First-principles data

PET-OMAD-S (machine-learned potential) predicts that tetragonal Ga3N2P (space group I-4m2) has a min. optical phonon freq. at Γ (imag. as negative) of 117.5 cm-1.
GGA-PBEsol predicts that orthorhombic RbNaH2I4 (space group I222) has a min. optical phonon freq. at Γ (imag. as negative) of 25.02 cm-1, an average high-frequency dielectric constant of 3.562 and a static refractive index n(0) averaged over directions of 1.887.
GGA-PBEsol gives rhombohedral TaW3Mo3Al (space group R3) a min. optical phonon freq. at Γ (imag. as negative) of 102.5 cm-1, a phonon resistivity ρ_ph perpendicular to c at T = 300 K of 45.97 uOhm cm, a phonon-limited resistivity along the c axis at 300 K of 45.94 uOhm cm, a λ of 0.787 and an electronic mean free path ℓ at 300 K of 2.583 nm.
HSE12+SOC predicts that hexagonal Pt2Ge (space group P63/mmc) has a min. optical phonon freq. at Γ (imag. as negative) of -119.7 cm-1.
MACE-MPA-0+D3(BJ) (machine-learned potential) predicts that monoclinic CdHgZn2S4 (space group Cm) has a min. optical phonon freq. at Γ (imag. as negative) of 26.72 cm-1.
r²SCAN gives rhombohedral LuIn3GaN5 (space group R3m) a min. optical phonon freq. at Γ (imag. as negative) of 46.06 cm-1, a directionally averaged lattice thermal conductivity κ_L at 300 K of 38.20 W/m·K, a lattice thermal conductivity perpendicular to the c axis at 300 K of 45.26 W/m·K and a direction-averaged lattice contribution to the thermal conductivity at 300 K with every element isotopically pure of 38.68 W/m·K.
HSE gives CdZn3S2Se2 (space group Pm) a min. optical phonon freq. at Γ (imag. as negative) of 50.92 cm-1.
PET-OMat-S (machine-learned potential) gives PtSi4C4Sn (space group P3m1) (+1.5% biaxial strain in the (11-20) plane, other dimensions held) a min. optical phonon freq. at Γ (imag. as negative) of 53.56 cm-1.
GGA-PBEsol gives ZnTaVO6 (space group P1) a min. optical phonon freq. at Γ (imag. as negative) of 58.22 cm-1, an average high-frequency dielectric constant of 4.038 and a static refractive index n(0) averaged over directions of 2.010.
GAM predicts that trigonal HgZn3STe3 (space group P3m1) (+1.6% equibiaxial strain in (10-10)) has a min. optical phonon freq. at Γ (imag. as negative) of 23.48 cm-1.
r²SCAN predicts that tetragonal Cs2K2Mg4SbAs3 (space group I4mm) (-1.5% equibiaxial strain in (001)) has a min. optical phonon freq. at Γ (imag. as negative) of 50.08 cm-1.
PET-OMat-S (machine-learned potential) predicts that Ca5NbO6 (space group C2/m) (+2.4% uniaxial strain along [100], other dimensions held) has a min. optical phonon freq. at Γ (imag. as negative) of 138.9 cm-1.